compound, symmetry, method, result
triclinic Pd3Co2O9, No. 2, r²SCAN, density 6.97 g/cm3; energy of cohesion 4.10 eV atom⁻¹
tetragonal CuAgB2Se4, No. 82, r²SCAN, density 5.85 g/cm3; decomposition energy (negative if stable) 76 meV per atom; energy of cohesion 3.79 eV atom⁻¹